Calculated properties

amorphous InGaZnO4 (cooled at 270 K/ps), Zn atom (bonded to 5 O; 3.80 Å from the defect) at an O vacancy holding two H (charge 0; as two H on metals; the missing O was bonded to 2 In and 2 Ga; nearest metals Ga at 1.8 Å, In at 2.1 Å, Ga at 2.4 Å, In at 2.5 Å and In at 3.6 Å) by r²SCAN (remark: such values missed their lab check; a learned potential made the glass) -> quadrupole coupling C_Q of ⁶⁷Zn 9.1 MHz, field-gradient asymmetry η 0.83
amorphous TiO2 with 4.1 OH per nm², HfCl4 adsorbed on a full inhibitor layer of ethanol (bound by EtOH + OH* → C2H5O* + H2O; 4.1 per nm²), less one molecule per cell,, 1.46 nm² cell by transition-state theory on optB88-vdW//r2SCAN+rVV10 (remark: not checked against measurements; one patch of a glass that a learned potential made; with estimated vibrations) -> Arrhenius activation energy of molecular desorption (250 °C) 1.98 eV, log10 of the rate constant of molecular desorption in s⁻¹ (150 °C) -5.8, log10 of the rate constant of molecular desorption in s⁻¹ (250 °C) -1.2, log10 of the rate constant of molecular desorption in s⁻¹ (350 °C) 1.8
the gas-phase reaction ZnCpMe → ZnCp + Me by a collision-limit estimate on CCSD(T)//PBE0-D3(BJ) (remark: not checked against measurements) -> log10 of an upper bound on the high-pressure rate constant in s⁻¹ (200 °C) -15.9, log10 of an upper bound on the high-pressure rate constant in s⁻¹ (300 °C) -9.9, log10 of an upper bound on the high-pressure rate constant in s⁻¹ (400 °C) -5.7
amorphous multicomponent oxide with In, Ga and Zn cations in a mole ratio of 2:1:1, In atom (bonded to 5 O; 2.51 Å from the defect) at interstitial H (charge -1; as a hydroxyl; nearest metals In at 2.5 Å, In at 2.7 Å, Zn at 2.8 Å, Zn at 2.8 Å and In at 2.9 Å) by r²SCAN (remark: such values missed their lab check, which had only other elements; a learned potential made the glass; the structure isn't a minimum in HSE06; metals trap two of the electrons, and in HSE06 such forms are almost never as stable as charge +1; includes a lasting rearrangement of the glass) -> quadrupole coupling C_Q of ¹¹⁵In -203 MHz, field-gradient asymmetry η 0.48